First-principles data

crystal  space group  system  method  remark  result
[Pb(C2H4NO2)2](aq)  -  distorted seesaw, singlet, ligand bound by 2 amine N and 2 carboxyl O; ligand, in any protonation state: glycinate  B3LYP-D4/C-PCM with no outer waters  -  d(Pb–O_carboxyl) 2.487 angstrom; Pb-N(amino) bond length 2.491 angstrom
splitting of surface-bound CH3C into surface-bound CH2C and one hydrogen adatom on the nickel/silicon-terminated (010) face of NiSi (b the shortest axis, c the longest)  -  -  RPBE//rev-vdW-DF2  not checked against measurements  reaction energy with each species adsorbed separately -0.02 eV
ZnO(10-10) (wurtzite), hydroxylated, with 3.0 terminal OH/nm², 3.0 bridging OH/nm² and 3.0 H2O/nm²  -  surface O atom (bonded to H and 3 Zn; donating an H bond to O; 1.7 Å below the adsorbate-free surface's top heavy atom) beside the adsorbed product of the step O-H* + TiCl4 → O-TiCl3* + HCl, θ = 0.75 nm⁻²  HSE06 ΔSCF on r2SCAN+rVV10 geometries  its lab check passed, but had no case like this; the product may have lower forms  EB(O 1s) (adsorbate-free surface E_vac = 0, calibrated to one experimental line) 536.90 eV; ΔEB(O 1s) relative to the substrate line 1.95 eV
Si dangling bond (backed by two O and one Si) with added Br near the interface of SiO2 on Si(001) (model 2)  -  0.9 Å from interface 1 on the amorphous SiO2 side  r2SCAN  one site in one model; the defect moves or rebonds away from this site; the site was built around H, so may be tight; a lower structure may be missing; its depth differs with its charge; not checked against measurements  binding energy relative to an isolated Br atom with the Fermi level at the Si valence band maximum (positive = bound) 2.22 eV; E_bind (isolated Br atom reference, EF = EV + Eg/2 of Si, > 0 if bound) 2.60 eV; E_bind (isolated Br atom reference, EF = E_CBM(Si), > 0 if bound) 2.98 eV
reaction Co(Me-amd)2* → Co(CH3NC(CH3)NCH2)(Me-amd)* + H* on Co/Si-terminated CoSi(100) precovered with 2.6 Me-amd per nm²  -  1.56 nm² cell, Me-amd: N,N'-dimethylacetamidinate  r2SCAN+rVV10//rev-vdW-DF2  the same calculation in rev-vdW-DF2 missed its lab check on clean surfaces' barriers; the surface itself rearranges; the energy of spin polarization is rev-vdW-DF2's; the layer rearranges into a higher form than its reference, and a lower one may exist; the clean surface was searched harder than the layer; the slab's lower magnetic state isn't used; may be bound too weakly, as this method favours another spin; it binds differently on the clean surface  ΔETS relative to the clean surface (gas-phase reference for both) 3.80 eV
ZrSSe (S-Zr-Se from the bottom) on ZrSe2 bilayer sliding from AbC AbC to AbC BcA stacking  -  sites labeled bottom to top, uppercase for anions and lowercase for cations, strained to the same lattice parameter  r2SCAN+rVV10  not checked against measurements  lattice constant a 3.761 angstrom; equi-biaxial in-plane strain ε∥ in ZrSe2 -0.80 %; biaxial mismatch strain in the ZrSSe (S-Zr-Se from the bottom) layer 0.75 %; magnitude of the vacuum-level difference across a freestanding ZrSSe layer on this lattice 0.086 V; change in the electrostatic potential rise from the vacuum below to the vacuum above -59.9 mV; magnitude of ΔP_2D/2 on switching (out-of-plane dipole per unit area) 0.265 pC/m
indium antimonide (InSb)  -  substitutional Ca on the In site  DD-RSH-CAM  an unsure finite-size correction; spin-orbit coupling matters here, and is left out; may be too deep; a less sure level; this method missed its lab check  (-/0) level relative to the valence band maximum 0.17 eV; (-/0) level's depth below the conduction band minimum 0.26 eV
cristobalite-like GeSe2  I-42d  Pd on Ge's site  DD-RSH-CAM  -  distance between Pd and its nearest neighbor Se in the +3 charge state 2.40 angstrom; Δr(Pd) from the lattice site, q = +3 1.75 angstrom; distance between Pd and its nearest neighbor Se in the +2 charge state 2.42 angstrom; Δr(Pd) from the lattice site, q = +2 1.67 angstrom; distance between Pd and its nearest neighbor Se in the 0 charge state 2.38 angstrom; Δr(Pd) from the lattice site, q = 0 0.55 angstrom
GaAs (F-43m) with Zr on 6.25% of the Ga sites (1.4×10²¹ cm⁻³)  -  periodic array of neutral dopants, at the undoped r2SCAN lattice, no spin-orbit coupling  r2SCAN  not checked against measurements  theoretical bandgap shift upon doping, measured between the host-like band edges 0.349 eV
amorphous GeSe  -  reaction Ge-Se + H2 → Ge-H + H-Se of one molecule with one Ge-Se bond, at the bond with the lowest transition state found  PBE0-D3(BJ) on r2SCAN+rVV10 geometries  barely checked against measurements; a learned potential made the glass; probably about 0.2 eV too low, to judge by coupled cluster on molecules; a higher saddle may lie on the way  E_act with respect to the molecule's most favorable state next to the bond 0.99 eV
scission of surface-bound CH3NCH2 into surface-bound CH3N and CH2 on the Co/Si termination of CoSi2(110)  -  -  optB88-vdW//rev-vdW-DF2  the same calculation in rev-vdW-DF2 missed its lab check  forward activation barrier from the adsorbed reactant 0.94 eV; TS energy vs. gas-phase reactant -1.04 eV
HCOOH* dissociation to COOH* and H* on the PhEt-covered Ru(10-15) surface (1.8 PhEt/nm²)  -  1.69 nm² cell, PhEt: ethylbenzene  RPBE//rev-vdW-DF2  the clean surface was searched harder than the layer; the saddle is mainly another motion than the bond's breaking; the clean surface's cell may differ in width; the clean surface's value is doubtful; the top lies below the separated reactants or products  ΔETS relative to the clean surface (gas-phase reference for both) -0.13 eV
amorphous Ga2O3  -  O atom (bonded to 3 Ga; 3.24 Å from the defect) at interstitial H (charge -1; as H on metal; nearest metals Ga at 1.6 Å, Ga at 2.5 Å, Ga at 3.0 Å, Ga at 3.2 Å and Ga at 3.3 Å)  LAK on r2SCAN geometries  such values missed their lab check; a learned potential made the glass; usually not the lowest form at this charge; includes a lasting rearrangement of the glass  ¹⁷O NMR quadrupolar coupling parameter C_Q 4.96 MHz
a-Hf0.5Zr0.5O2-coated a-SiO2  -  Hf atom (bonded to 5 O at 1.96 to 2.32 Å and 1 Zr at 3.63 Å; 2.1 Å from the defect's centre; 0.9 Å into the amorphous Hf0.5Zr0.5O2 from the interface) at an O vacancy (charge 0; 2.7 Å into the amorphous Hf0.5Zr0.5O2 from the interface) in a stack  r2SCAN ΔSCF on HSE06 geometries  atoms' shifts narrowly missed their lab check; one small model of the interface; the frozen core made Hf's shifts 21% too large in test molecules  Hf 4f CLS vs. mean BE inside defect-free a-Hf0.5Zr0.5O2 -0.88 eV
HfSi(210) surface step from Hf(CH3)2* + H* to Hf(CH3)* + CH4* (reaction on the Si-terminated slab, bulk cell b < c < a)  -  -  harmonic transition-state theory on RPBE//rev-vdW-DF2  the saddle is only one stage's, and another may be higher; DFT didn't follow the whole path  log10 of the reverse reaction rate per site in s⁻¹ at unit coverages and 300 °C 7.4
amorphous InGaZnO4 of low density (5.24 g/cm³)  -  hydroxyl's O at interstitial H (charge -1; with two electrons trapped on metals)  LAK ΔSCF on r2SCAN geometries  a learned potential made the glass; some sites may ionize in a larger cell; some sites aren't minima in HSE06; most sites include a lasting rearrangement of the glass; most sites are probably less stable than at charge +1  1σ width of the O 1s core-level shift (CLS) distribution for 34 sites 0.42 eV